Q: What does PET-OMat-S (machine-learned potential) give for Sc3HfAg4 (I4/mmm) (I4/mmm order with 50% unlike pairs)?
A: The bulk modulus is 85 GPa.

Task: estimate the PET-OMat-S (machine-learned potential) result for trigonal MnFe2Co4Ni2 (P3m1).
Answer: bulk modulus 151 GPa

Task: estimate the PET-OMat-S (machine-learned potential) result for orthorhombic LiGe2As3 (Imm2).
Answer: bulk modulus 42 GPa

Q: What does DFT-LDA give for cubic Cs3PoF (Pm-3m)?
A: The bulk modulus is 26 GPa.